Computed values

Formula  Space group  Case  Theory  Remark  Result  experiment
I41/amd LuPO4(100) on I41/amd YPO4(100)  -  -  r2SCAN+rVV10 with HSE06 band edges  -  valence band offset ΔEv (positive if lower in YPO₄) 0.222 eV; conduction band offset ΔEc (positive if lower in YPO₄) 0.641 eV  -
cubic SrO (100) on a cubic SrZrO₃ (100) substrate  -  -  r2SCAN+rVV10 with HSE06 band edges  -  valence band offset ΔEv (positive if lower in SrZrO₃) -0.932 eV; conduction band offset ΔEc (positive if lower in SrZrO₃) -1.01 eV  -
P6/mmm YGa2(10-11) on Pm-3m KTaO3(110), fit 2  -  -  r2SCAN+rVV10  -  minimum atom–atom distance between film and substrate 1.95 angstrom; interface dipole 0.184 eV  -
Sc₃InO  P6₃/mmc, hexagonal  -  r²SCAN  -  theoretical density 4.90 g/cm3; formation energy ΔEcp relative to the most competing phases 12 meV/atom; cohesive energy 5.06 eV/atom; DOS at the Fermi level 0.51 per eV per atom  -
Sc₂Mg₂Pt  I4/mmm, tetragonal  partner: Mg(0001)  r²SCAN  -  W_adh with Mg(0001) (DFT, r²SCAN) 1.07 J m⁻²  -
cubic BaO (100) on a cubic CsPbCl₃ (100) substrate  -  -  r2SCAN+rVV10 with HSE06 band edges  -  valence band offset ΔEv (positive if lower in CsPbCl₃) -1.57 eV; conduction band offset ΔEc (positive if lower in CsPbCl₃) 0.104 eV  -
fcc Al (111)/wurtzite-derived Zn₂PN₃ (100) interface  -  -  r2SCAN+rVV10  this method failed a lab check: work of separation  separation work 1.60 J m⁻²  -
cubic Si (110) on an orthorhombic GeSe (001) substrate  -  -  r2SCAN+rVV10 with HSE06 band edges  -  valence band offset ΔEv (positive if lower in GeSe) 0.0652 eV; conduction band offset ΔEc (positive if lower in GeSe) -0.151 eV  -
In₃GaN₄  I4̄2m, tetragonal  -  HSE  -  computed lowest direct bandgap 0.93 eV; computed SOC-corrected band gap 0.92 eV  -
cubic KCl (100)/post-perovskite CaPtO₃ (011) interface  -  -  r2SCAN+rVV10  -  separation work 0.672 J m⁻²; minimum atom–atom distance between film and substrate 2.38 angstrom; interface dipole -1.60 eV  -
hexagonal MoTe₂ (0001) on a paraelectric BaAl₂O₄ (0001) substrate  -  -  r2SCAN+rVV10 with HSE06 band edges  -  valence band offset ΔEv (positive if lower in BaAl₂O₄) 1.93 eV; conduction band offset ΔEc (positive if lower in BaAl₂O₄) -2.49 eV  -
hexagonal Cd (0001)/cubic C (111), fit 3  -  -  r2SCAN+rVV10 with HSE06 band edges  this method failed a lab check: a barrier's change between two metals on one substrate  ΦBn 4.12 eV; ΦBp 1.18 eV  -
cubic TiN (100)/monoclinic ZrO₂ (110)  -  -  r2SCAN+rVV10 with HSE06 band edges  this method failed a lab check: a barrier's change between two metals on one substrate  ΦBn 0.895 eV; ΦBp 4.31 eV  TiN on ZrO2: Schottky barrier for electrons = 2 eV (film, in ZrO2/SrO/ZrO2 capacitor stack, approximate, internal photoemission)
Ti2ReN  R-3m  -  r²SCAN  the crystal is unstable  −ΔE for reaction with Mg(s) 0.10 eV per Mg atom  -
cubic CsF (100) on a tetragonal Ba₂CaWO₆ (110) substrate  -  -  r2SCAN+rVV10 with HSE06 band edges  -  valence band offset ΔEv (positive if lower in Ba₂CaWO₆) -1.79 eV; conduction band offset ΔEc (positive if lower in Ba₂CaWO₆) 1.31 eV  -
YB₃  Pmc2₁, orthorhombic  -  r²SCAN  -  mass of Mg taken up in step 1 relative to initial sample mass 60.1 %  -